Simulation summary

[CCSD(T)//PBE0-D3(BJ)] the gas-phase reaction Si(nPr)Cl3 + HF → Si(nPr)FCl2 + HCl: ΔrH(298 K) = -50.3 kJ mol⁻¹
[r2SCAN+rVV10//PBE0-D3(BJ)] the gas-phase reaction CH3NHCHCH2 → CH2CHNH + CH3: heat of reaction, ΔH, at 298 K = 268.0 kJ mol⁻¹
[CCSD(T)//PBE0-D3(BJ)] gas-phase reaction InH2(CF3) → InH + CHF3 (remark: not checked against measurements): ΔrH(298 K) = -46.6 kJ mol⁻¹
[r2SCAN-D4//PBE0-D3(BJ)] gas-phase reaction Al(iPr-amd)Cl2 → Al(CH3)Cl2 + CH3CH(CH3)NC(CH3)NCHCH3, iPr-amd: N,N'-diisopropylacetamidinate (remark: not checked against measurements): heat of reaction, ΔH, at 298 K = 288.0 kJ mol⁻¹
[PBE0-D3(BJ)//ωB97X-D3(BJ)] gas-phase ligand exchange Cu(acac)2 + BH3 → CuH(acac) + BH2OC(CH3)(CHC(CH3)(O)), acac: acetylacetonate (remark: not checked against measurements): reaction enthalpy ΔHr (298 K) = -34.3 kJ mol⁻¹
[PBE0-D3(BJ)] gas-phase reaction Al(CH3CH(CH2)CH3)2(N(CH3)2) → Al(CH3CH(CH2)CH3)2 + N(CH3)2 (remark: not checked against measurements): heat of reaction, ΔH, at 298 K = 375.5 kJ mol⁻¹, reaction entropy ΔS at T = 298 K and p = 1 bar = 193 J/(mol K)
[RPBE//PBE0-D3(BJ)] gas-phase reaction Rh(C2H4)2(acac) → Rh(C2H4)(acac) + C2H4, acac: acetylacetonate (remark: not checked against measurements): heat of reaction, ΔH, at 298 K = 130.8 kJ mol⁻¹
[r2SCAN-D4//PBE0-D3(BJ)] gas-phase reaction Cu(hfac)(vtms) → Cu(hfac) + vtms, hfac: hexafluoroacetylacetonate, vtms: vinyltrimethylsilane, SiC5H12 (remark: not checked against measurements): heat of reaction, ΔH, at 298 K = 215.1 kJ mol⁻¹
[CCSD(T)//ωB97X-D3(BJ)] homogeneous gas reaction NbBr₅ + SiH₂ → Nb(SiH₂Br)Br₄ (bond insertion) (remark: the same calculation in ωB97M-V missed its lab check on transition metals' reaction enthalpies; the bond is only partly broken in the product): reaction enthalpy ΔHr (298 K) = -234.0 kJ mol⁻¹
[rev-vdW-DF2//PBE0-D3(BJ)] gas-phase reaction WOI2 → WOI + I (remark: not checked against measurements): heat of reaction, ΔH, at 298 K = 327.6 kJ mol⁻¹
[ωB97M-V//PBE0-D3(BJ)] the gas-phase reaction Se(tBu)2 → SeH(tBu) + Me2C=CH2 (remark: not checked against measurements): ΔrH(298 K) = 67.1 kJ mol⁻¹, Gibbs free energy of reaction at 298 K and 1 bar = 10 kJ mol⁻¹, Gibbs free energy of reaction at 500 K and 1 bar = -30 kJ mol⁻¹, Gibbs free energy of reaction at 700 K and 1 bar = -69 kJ mol⁻¹
[ωB97M-V//PBE0-D3(BJ)] the gas-phase reaction CH3CH(CH3)NCHCH3 → CH3CHNCHCH3 + CH3 (remark: not checked against measurements): heat of reaction, ΔH, at 298 K = 318.9 kJ mol⁻¹
[PBE0-D3(BJ)//ωB97X-D3(BJ)] the gas-phase protolysis TiCl4 + N2H4 → Ti(NH2NH)Cl3 + HCl (remark: the same calculation in ωB97M-V missed its lab check on transition metals' reaction enthalpies): reaction enthalpy ΔHr (298 K) = 0.6 kJ mol⁻¹
[CCSD(T)//PBE0-D3(BJ)] the gas-phase reaction Ti(iPr)(NMe2)3 → TiH(NMe2)3 + propene (remark: not checked against measurements): ΔrH(298 K) = 103.3 kJ mol⁻¹
[PW6B95-D3(BJ)//ωB97X-D3(BJ)] homogeneous gas reaction GaF₃ + SiH₂ → Ga(SiH₂F)F₂ (bond insertion): reaction enthalpy ΔHr (298 K) = -315.0 kJ mol⁻¹
[ωB97M(2)//PBE0-D3(BJ)] gas-phase reaction Al(CH3CH(CH2)CH3)2Cp → AlH(CH3CH(CH2)CH3)Cp + CH3C(CH2)CH3 (remark: the same calculation in ωB97M-V missed its lab check): heat of reaction, ΔH, at 298 K = 104.5 kJ mol⁻¹